First-principles data

According to DFT (PBEsol), a Ta dopant on a Si site (TaSi) in CoSi₂ (Fm3̄m) (remark: not checked against measurements) has a formation energy relative to the most stable Ta site in the extreme Co-rich limit, where a native defect has zero formation energy of 0.11 eV, a formation energy relative to the most stable Ta site in the extreme Si-rich limit, where a native defect has zero formation energy of 0.53 eV and a formation energy above that of the most favorable Ta site, for chemical potentials at the middle of their allowed range of 0.32 eV. According to DFT (PBEsol), a Ta dopant on a Si site (TaSi) in MoSi₂ (I4/mmm) (remark: not checked against measurements) has a formation energy relative to the most stable Ta site in the extreme Mo-rich limit, where a native defect has zero formation energy of 0.00 eV, a formation energy relative to the most stable Ta site in the extreme Si-rich limit, where a native defect has zero formation energy of 7.04 eV and a formation energy above that of the most favorable Ta site, for chemical potentials at the middle of their allowed range of 2.72 eV.